Calculated properties

- Sm2CoGa8(112) surface in #123, no spin: r²SCAN surface energy 1.0 J/m²